Computed values

hexagonal LuSeH [P6̄m2] | r2SCAN | ⟨ε∞⟩ 8.208 | n_avg (long-wavelength limit, mean over directions) 2.865
BeZnS2 [P-4m2] | PET-OMat-S+D3(BJ) (machine-learned potential) | min. optical phonon freq. at Γ (imag. as negative) 141.4 cm⁻¹